{"formula": "K2Cu2PdBr6", "sg": "C2/m, #12", "xc": "r²SCAN+rVV10 shifted to the HSE06 gap", "linear absorption coefficient (direct transitions, 589 nm) [per μm]": 16}
{"formula": "Sr3LaTi2O8", "sg": "P1", "xc": "r²SCAN+U shifted to the HSE06 gap", "linear absorption coefficient (direct transitions, 589 nm) [per μm]": 23}
{"formula": "Cs2NiMoSe4", "sg": "Fddd, #70", "xc": "r²SCAN+rVV10 shifted to the HSE06 gap", "linear absorption coefficient (direct transitions, 589 nm) [per μm]": 15}
{"formula": "TlMg(SO4)2", "sg": "R-3, #148", "xc": "r²SCAN shifted to the HSE06 gap", "linear absorption coefficient (direct transitions, 589 nm) [per μm]": 16}
{"formula": "Cr2SnGeO8", "sg": "C2/m", "xc": "r²SCAN+U shifted to the HSE06 gap", "linear absorption coefficient (direct transitions, 589 nm) [per μm]": 15}
{"formula": "RbCuAuBr6", "sg": "P1", "xc": "r²SCAN+rVV10 shifted to the HSE06 gap", "linear absorption coefficient (direct transitions, 589 nm) [per μm]": 3.3}
{"formula": "Y3SbS6", "sg": "Cmc2_1, #36", "xc": "r²SCAN shifted to the HSE06 gap", "linear absorption coefficient (direct transitions, 589 nm) [per μm]": 8.1}
{"formula": "Ba2IrH5", "sg": "I4mm", "xc": "r²SCAN shifted to the HSE06 gap", "linear absorption coefficient (direct transitions, 589 nm) [per μm]": 14}
{"formula": "FeV2O5", "sg": "Cmcm", "xc": "r²SCAN+U shifted to the HSE06 gap", "linear absorption coefficient (direct transitions, 589 nm) [per μm]": 12}
{"formula": "NaIrAsO6", "sg": "P-31c, #163", "xc": "r²SCAN shifted to the HSE06 gap", "linear absorption coefficient (direct transitions, 589 nm) [per μm]": 14}
{"formula": "Na2PdC2", "sg": "P-3m1", "xc": "r²SCAN shifted to the HSE06 gap", "linear absorption coefficient (direct transitions, 589 nm) [per μm]": 7.8}
{"formula": "LiBa3IrO6", "sg": "C2/c", "xc": "r²SCAN shifted to the HSE06 gap", "linear absorption coefficient (direct transitions, 589 nm) [per μm]": 13, "theoretical maximum power conversion efficiency of a 0.5 μm thick solar cell from direct absorption [%]": 23.8}
{"formula": "Rb2VSe5", "sg": "C2, #5", "xc": "r²SCAN+rVV10 shifted to the HSE06 gap", "linear absorption coefficient (direct transitions, 589 nm) [per μm]": 21}
{"formula": "Ba4CdRu3O12", "sg": "C2/m, #12", "xc": "r²SCAN shifted to the HSE06 gap", "linear absorption coefficient (direct transitions, 589 nm) [per μm]": 4.6}
{"formula": "LiNiCl4", "sg": "P-1, #2", "xc": "r²SCAN+U+rVV10 shifted to the HSE06 gap", "linear absorption coefficient (direct transitions, 589 nm) [per μm]": 28}
{"formula": "Rb2CuBr7", "sg": "I4/mmm, #139", "xc": "r²SCAN+rVV10 shifted to the HSE06 gap", "linear absorption coefficient (direct transitions, 589 nm) [per μm]": 30}
{"formula": "Li4GdTcO6", "sg": "C2, #5", "xc": "r²SCAN shifted to the HSE06 gap", "linear absorption coefficient (direct transitions, 589 nm) [per μm]": 14}
{"formula": "Li3V2(HPO4)2(PO4)2", "sg": "P1", "xc": "r²SCAN+U shifted to the HSE06 gap", "linear absorption coefficient (direct transitions, 589 nm) [per μm]": 7.9}
{"formula": "Rb3NpPu2S6", "sg": "C2/m", "xc": "r²SCAN+rVV10 shifted to the HSE06 gap", "linear absorption coefficient (direct transitions, 589 nm) [per μm]": 10}
{"formula": "CsIBr6", "sg": "C2/m, #12", "xc": "r²SCAN+rVV10 shifted to the HSE06 gap", "linear absorption coefficient (direct transitions, 589 nm) [per μm]": 30}
{"formula": "BaZrS3", "sg": "P63/mmc", "xc": "r²SCAN+rVV10 shifted to the HSE06 gap", "linear absorption coefficient (direct transitions, 589 nm) [per μm]": 15}
{"formula": "Pd(AsF6)Br", "sg": "P1", "xc": "r²SCAN+rVV10 shifted to the HSE06 gap", "linear absorption coefficient (direct transitions, 589 nm) [per μm]": 33}
{"formula": "MoBr2Cl2", "sg": "C2/m", "xc": "r²SCAN+U+rVV10 shifted to the HSE06 gap", "linear absorption coefficient (direct transitions, 589 nm) [per μm]": 13}
{"formula": "TlReF6", "sg": "R-3m, #166", "xc": "r²SCAN shifted to the HSE06 gap", "linear absorption coefficient (direct transitions, 589 nm) [per μm]": 9.4, "theoretical maximum power conversion efficiency of a 0.5 μm thick solar cell from direct absorption [%]": 5.2}